DFT results

| Formula | Functional | Remark | Thermodynamic threshold energy at 0 K [eV] |
|---|---|---|---|
| gas-phase ion-pair dissociation e⁻ + TiCl$_2$(NH$_2$) → TiCl(NH$_2$)⁺ + Cl⁻ + e⁻ | B2GP-PLYP-D3(BJ)//ωB97X-D3(BJ) | not checked against measurements | 8.49 |